Simulation summary

When Si_As–V_As in zinc-blende GaAs (F-43m, #216) (charge +2, Cs symmetry) is calculated with HSE06 at r2SCAN's lattice, the average Si–Ga bond length (4 bonds of the defect Si, 64-site supercell, single k-point) is 2.368 Å.